First-principles data

RPBE gives Ti3SiC2 (P63/mmc) (remark: not checked against measurements) a total Fermi surface area, summed over both spins of 19.6 Å⁻², an average Fermi velocity of 5.27 ×10⁵ m/s and a N(E$_{F}$) of 0.374 states/(eV atom).

r2SCAN meta-GGA predicts that an O atom (bonded to 1 In and 2 Ga; 2.95 Å from the defect) at interstitial H (charge -1; as H on metal; nearest metals Ga at 1.6 Å, Zn at 1.7 Å, Ga at 3.1 Å, Ga at 3.1 Å and Ga at 3.1 Å) in low-density amorphous InGaZnO$_{4}$ (5.53 g/cm³) (remark: such values missed their lab check; a learned potential made the glass; usually not the lowest form at this charge) has a C_Q (e²qQ/h) of ¹⁷O of 5.90 MHz and a η (EFG) of 0.10.

harmonic transition-state theory on optB88-vdW//rev-vdW-DF2 predicts that the loss of one H atom from adsorbed C$_{2}$H$_{4}$ to the Ir(111) surface, leaving CH$_{2}$CH* and H*, at a carbon precoverage of 3.9 atoms per nm² (1.03 nm² surface supercell) (remark: the same calculation in rev-vdW-DF2 missed its lab check on clean surfaces' barriers; the search may have missed a lower arrangement of the layer) has a base-10 logarithm of the forward reaction rate constant in s⁻¹ at 200 °C of 7.8, a base-10 logarithm of the forward reaction rate constant in s⁻¹ at 300 °C of 8.7 and a base-10 logarithm of the forward reaction rate constant in s⁻¹ at 400 °C of 9.3.

ωB97M-V without VV10//ωB97X-D3(BJ) predicts that gaseous ReF2 (name: rhenium difluoride) has an electric dipole moment of 0.00 D.

DD-r2SCAN predicts that a Te-on-O substitution in monoclinic zirconium dioxide (P2$_{1}$/c) (4-fold Zr-coordinated O site, mean distance 2.21 Å, total magnetic moment 1 μB for q = +3 and 0 μB for q = +2, metastable configuration for q = +2) (remark: it has rearranged away from the named sites; one charge is never the lowest (negative U); such values missed their lab check) has an E(q = +3, R$_{eq}$ of q = +2) − E(q = +3, R$_{eq}$ of q = +3) of 1.18 eV, a Huang–Rhys S of the final charge state +3 after a vertical transition at the geometry of charge state +2 of 35, a ħω_eff, charge state q = +3, along the +3/+2 configuration coordinate of 28 meV, an E(q = +2, R$_{eq}$ of q = +3) − E(q = +2, R$_{eq}$ of q = +2) of 1.36 eV, a Huang–Rhys S of the final charge state +2 after a vertical transition at the geometry of charge state +3 of 42 and a ħω_eff, charge state q = +2, along the +3/+2 configuration coordinate of 28 meV.

ωB97X-D3(BJ) predicts that gaseous TaO2I (name: iododioxotantalum) has a central atom–ligand distance d(Ta–O) of 1.721 Å, a r(Ta-I) of 2.643 Å, a bond angle ∠(I–Ta–O) of 113 ° and an O-Ta-O bond angle of 108 °.

r2SCAN on HSE06 geometries gives a F-on-O substitution in rutile titania (P4$_{2}$/mnm) (charge 0, spin 1/2, about Cs symmetry, nucleus: Ti with 6 O at 1.88 to 2.01 Å, 2.84 Å from the atom with the most spin) (remark: hardly checked against measurements for such a metal; much of the isotropic part may be the PAW potential's error; the orbital term is left out, and may be large; in a test radical the isotropic part was over 25% off the all-electron value) an isotropic HFCC of titanium-47 of 1.72 MHz.

RPBE-D3//r2SCAN+rVV10 gives SiMe3(OEt) adsorbed on Si0.5Ge0.5(100)-(2×1), with one H on each dimer atom (intact molecule, surface coverage 0.82 nm^-2) (remark: not checked against measurements; one random arrangement of the alloy) a binding energy to the surface (negative if bound) of -0.42 eV.

r2SCAN+rVV10 gives the band of the umbrella of CH3 bonded to Si (3 modes per cell) at the reacting site after the step O-H* + SiMe3(NMe2) → O-SiMe3* + HNMe2 on hydroxylated α-Al$_{2}$O$_{3}$(0001) with a bridging OH density of 15.3 nm⁻² (1.4 nm² supercell) (remark: not checked against measurements; the product may have lower forms) an IR intensity per cell with the field normal to the surface of 28 km/mol.

HISS predicts that a regular In-O bond near the interface of amorphous Al2O3 on amorphous In3GaZn2O8 (1.7 Å into the amorphous In3GaZn2O8 from interface 1, total charge 0, reaction: In-O + H2 → In-H + H-O) (remark: one path at one site in one model; not checked against measurements) has a forward barrier height of 0.53 eV, an E$_{a}$,rev of 0.12 eV and a ΔE = E$_{final}$ − E$_{initial}$ of 0.40 eV.

HSE06-D3(BJ) gives the band of the umbrella of CH3 bonded to Si (2 modes per cell) at the reacting site after the step N-H* + SiMe3Cl → N-SiMe2Cl* + CH4 on β-Si3N4(0001) with 6.0 NH2 and 6.0 NH per nm² (1.5 nm² cell) (remark: such values missed their lab check in r2SCAN+rVV10; the product may have lower forms) an intensity-weighted mean harmonic frequency of 1272 cm^-1.

rev-vdW-DF2 gives one In atom replacing one Si atom 4.6 Å under the Si-terminated (111) face of NiSi$_{2}$ a z(In) − z(top atoms of clean surface) of -4.56 Å, a displacement Δr of In from its nominal lattice site of 0.06 Å, a nearest In–Ni separation of 2.49 Å, a nearest In–Si separation of 2.76 Å, a partial charge on In from Bader analysis of 0.48 e and a maximum displacement of the host atoms of 0.21 Å.